Compound & Functional & Shear elastic modulus [GPa] & E [GPa] \\
\hline
zircon-type CaCrO$_{4}$ & r2SCAN+U & 31 & 82 \\